Calculated properties

Calculations on dichromium carbide(011) surface (#58) with r2SCAN yield a work function of 4.20 eV.
Calculations on La4CdGa3 (#8) with r2SCAN yield a density of 6.26 g/cm³, an energy above competing phases of 49 meV/atom, a cohesive energy of 3.73 eV/atom and a states at Fermi level of 0.67 per eV per atom.
Calculations on TiSnSeS2 (#62) with r²SCAN+rVV10 yield a density of 4.59 g/cm³, an energy above competing phases of 33 meV/atom and a cohesive energy of 4.50 eV/atom.
Calculations on a native O interstitial (O_i) in Cs2Cd2O3 (#14) with r2SCAN yield a binding energy of one added O atom of -0.25 eV, a volume that one added O atom takes up of 19.1 Å³ and a change of the cell's net moment with one O atom added of 0.00 μB.